disilazane adsorbed on α-cristobalite SiO2(101) with 4.9 single silanols per nm² (adsorbed without dissociation, 0.61/nm²) was studied in rev-vdW-DF2//r2SCAN+rVV10 (remark: the same calculation in r2SCAN+rVV10 missed its lab check), where its E_ads (negative for stable adsorption) equals -0.60 eV.